Ge3S2I2 in No. 12
functional: HSE
calculated smallest valence-to-conduction band gap at the same k-point: 1.379 eV
harmonic mean of the directional hole effective masses: 0.177 mₑ

Ag3Cu(11-20) surface in No. 187, 4.2 Å thick film
functional: GGA-PBEsol
calculated band gap: 0.00 eV

Sc4FeZn3(110) surface in No. 123, 9.1 Å thick film
functional: GGA-PBEsol
average DOS within approximately ±0.2 eV of the Fermi level: 1.035 states/eV per atom
spin polarisation in the vicinity of the Fermi level: -19.35 %
largest local spin magnetic moment μ_spin: 1.310 Bohr magnetons

Hf3ZrSb2As2 in No. 156, neutral As vacancy (next to 3 Hf and 3 Zr), 32-site supercell
functional: r²SCAN
average outward breathing displacement of the defect's nearest neighbours: -0.102 angstrom
largest host-atom relaxation distance: 0.225 angstrom

Ta6S11Br in No. 157, middle pair
functional: rVV10
remark: doubtful: the cells may differ in a second way, such as a distortion that only some of them made, so their differences needn't come from the stated change
pair binding energy (negative = bound): -0.186 eV

Mo2CoNi2Si4(10-10) surface in No. 164, 6.5 Å thick film
functional: HSEsol
work function: 4.81 eV

BeZn3Se4 in I-42m
functional: HSE
lattice parameter a: 5.558 angstrom
lattice constant c: 11.09 angstrom
density ρ: 5.051 g/cm^3
avg. NN distance r_NN: 2.328 angstrom
shortest interatomic distance: 2.248 angstrom

RbCaBrI2 in P21/m, (010) surface, 6.9 Å film
functional: HISS
remark: doubtful: it includes the strain energy of another functional's geometry
surface energy per unit area: 0.20 J/m2